DFT results

According to HSE06, Ca3GeBr2 (Immm, No. 71) has a calculated Eg (direct) of 0.83 eV, a calculated band gap including spin-orbit coupling of 0.82 eV, a volumetric mass density of 3.28 g/cm³ and an energy relative to competing phases of 43 meV/atom. According to HSE06, La4Ga2O9 (P21/c) has a calculated Eg (direct) of 5.37 eV, a calculated band gap including spin-orbit coupling of 5.36 eV, a volumetric mass density of 5.70 g/cm³ and an energy relative to competing phases of -20 meV/atom.